the reactant adduct in the vapor-phase protolysis step Sc(NH2)Br2 + NH3 → Sc(NH2)2Br + HBr (singlet) was studied in ωB97X-D3(BJ), where its Sc-Br internuclear distance for the bond broken in going from reactants to products equals 2.48 Å, its Sc-Br Mayer bond order (bond broken by the reaction) equals 0.94, its H-N internuclear distance for the bond broken in going from reactants to products equals 1.02 Å, its H-N Mayer bond order (bond broken by the reaction) equals 0.96, its r_Sc–N (bond formed during the reaction) equals 2.28 Å and its MBO of the Sc–N bond that forms in the reaction equals 0.41.